CsAuF6 (R-3m), +1% biaxial strain in the (0001) plane, other dimensions held by DFT-PBEsol -> strain energy 0.334 meV atom⁻¹, average of the two in-plane principal stresses (tension taken as positive) 0.273 GPa
BeAl2Te3Se (P1), -1.5% uniaxial strain along [100] by DFT-r2SCAN -> strain energy 0.839 meV atom⁻¹, uniaxial stress σ (positive in tension) -0.642 GPa
IrPS (P213), +3.6% uniaxial strain along [001] by MS0 -> strain energy 25.50 meV atom⁻¹, uniaxial stress σ (positive in tension) 14.84 GPa
BaAl2O4 (P6322), +0.75% uniaxial strain along [1-100] by DFT-PBEsol -> strain energy 0.273 meV atom⁻¹, uniaxial stress σ (positive in tension) 0.789 GPa
HgGa4P4Se (R3m), +1.5% biaxial strain in the (0001) plane, other dimensions held by DFT-PBEsol -> strain energy 5.243 meV atom⁻¹, average of the two in-plane principal stresses (tension taken as positive) 2.521 GPa
NaCaLuH6 (P-6), -1.5% biaxial strain in the (0001) plane, other dimensions held by DFT-r2SCAN -> strain energy 1.946 meV atom⁻¹, average of the two in-plane principal stresses (tension taken as positive) -1.994 GPa
cinnabar (HgS) (P3221), +1% biaxial strain in the (0001) plane by rev-vdW-DF2 -> strain energy 0.462 meV atom⁻¹, average of the two in-plane principal stresses (tension taken as positive) 0.320 GPa
AcHgO6I (P312), +3% biaxial strain in the (10-10) plane, other dimensions held by r2SCAN+rVV10 -> strain energy 19.08 meV atom⁻¹, average of the two in-plane principal stresses (tension taken as positive) 6.138 GPa
MoAs2 (C2/m), +1.6% biaxial strain in the (001) plane, other dimensions held by PET-MAD-S 1.6 (machine-learned potential) -> strain energy 7.833 meV atom⁻¹, average of the two in-plane principal stresses (tension taken as positive) 4.354 GPa
wurtzite InSb (P63mc), +3% shear strain between [0001] and [1-100] by TPSS -> strain energy 1.540 meV atom⁻¹, shear stress τ 0.464 GPa
Rb2BiSbO4 (C2), +1.5% uniaxial strain along [100] by optPBE-vdW -> strain energy 0.435 meV atom⁻¹, uniaxial stress σ (positive in tension) 0.501 GPa
Mg3CdS4 (P-43m), -0.75% uniaxial strain along [001] by DFT-PBEsol -> strain energy 0.120 meV atom⁻¹, uniaxial stress σ (positive in tension) -0.202 GPa
Cd2SnPbGe2P2As2 (P1), +1.6% biaxial strain in the (100) plane, other dimensions held by DFT-HSE06 -> strain energy 4.777 meV atom⁻¹, average of the two in-plane principal stresses (tension taken as positive) 1.858 GPa
BaIr2Cu (R3m), -1.2% biaxial strain in the (0001) plane by PET-OMat-S (machine-learned potential) -> strain energy 6.898 meV atom⁻¹, average of the two in-plane principal stresses (tension taken as positive) -3.975 GPa
Li2PbGeS4 (I-42m), +1.2% uniaxial strain along [001] by PET-OMAD-S (machine-learned potential) -> strain energy 0.243 meV atom⁻¹, uniaxial stress σ (positive in tension) 0.330 GPa
ZnCrF6 (R-3), +2.4% uniaxial strain along [0001] by MACE-MPA-0 (machine-learned potential) -> strain energy 1.503 meV atom⁻¹, uniaxial stress σ (positive in tension) 1.567 GPa
Ba3FeBi2O9 (P-3m1), +6.75% shear strain between [11-20] and [1-100] by PET-OMat-S (machine-learned potential) -> strain energy 13.91 meV atom⁻¹, shear stress τ 4.164 GPa
InGa2Al3As6 (P3m1), +1.5% biaxial strain in the (0001) plane by GFN1-xTB (tight binding) -> strain energy 3.658 meV atom⁻¹, average of the two in-plane principal stresses (tension taken as positive) 1.656 GPa
Cd3GeI8 (R-3m), +1% biaxial strain in the (0001) plane by r2SCAN+rVV10 -> strain energy 1.151 meV atom⁻¹, average of the two in-plane principal stresses (tension taken as positive) 0.505 GPa
MgCd4S2Se3 (R3m), -3% uniaxial strain along [0001] by Hartree-Fock -> strain energy 5.966 meV atom⁻¹, uniaxial stress σ (positive in tension) -2.171 GPa
SnSi2Ge3 (I-4m2), -1% uniaxial strain along [001] by r2SCAN-L -> strain energy 1.113 meV atom⁻¹, uniaxial stress σ (positive in tension) -0.785 GPa
wurtzite BP (P63mc), +1.6% uniaxial strain along [11-20], other dimensions held by DFT (LDA) -> strain energy 3.603 meV atom⁻¹, uniaxial stress σ (positive in tension) 6.545 GPa
ZnO (F-43m), -1.6% uniaxial strain along [110] by mBEEF -> strain energy -0.441 meV atom⁻¹, uniaxial stress σ (positive in tension) -1.634 GPa
Cu2SiS3 (Cmc21), +2.25% biaxial strain in the (010) plane, other dimensions held by DFT-r2SCAN -> strain energy 10.94 meV atom⁻¹, average of the two in-plane principal stresses (tension taken as positive) 4.237 GPa
HfPdCuIn (F-43m), +4.5% biaxial strain in the (110) plane by SevenNet-l3i5 (machine-learned potential) -> strain energy 28.51 meV atom⁻¹, average of the two in-plane principal stresses (tension taken as positive) 5.543 GPa
InAl3PAs3 (Pmm2), -3% uniaxial strain along [010] by DFT-PBEsol -> strain energy 6.912 meV atom⁻¹, uniaxial stress σ (positive in tension) -3.189 GPa
Cd2Zn3Te5 (I-4m2), +1.2% shear strain between [100] and [001] by r2SCAN+SOC -> strain energy 0.360 meV atom⁻¹, shear stress τ 0.308 GPa
SnSb2Te4 (R-3m), +1.2% biaxial strain in the (0001) plane by DFT (LDA) -> strain energy 2.106 meV atom⁻¹, average of the two in-plane principal stresses (tension taken as positive) 0.880 GPa
Bi2S3 (R-3c), +1.6% uniaxial strain along [0001] by rSCAN -> strain energy 0.642 meV atom⁻¹, uniaxial stress σ (positive in tension) 0.491 GPa
wurtzite CdS (P63mc), +4.5% biaxial strain in the (0001) plane, other dimensions held by DFT-r2SCAN -> strain energy 38.07 meV atom⁻¹, average of the two in-plane principal stresses (tension taken as positive) 5.117 GPa
RuAl2 (Fddd), -1.5% uniaxial strain along [010] by DFT (LDA) -> strain energy 3.141 meV atom⁻¹, uniaxial stress σ (positive in tension) -5.100 GPa
Ca3WO6 (P21/c), -1.2% biaxial strain in the (100) plane by r2SCAN+D3(BJ)-ATM -> strain energy 2.930 meV atom⁻¹, average of the two in-plane principal stresses (tension taken as positive) -3.088 GPa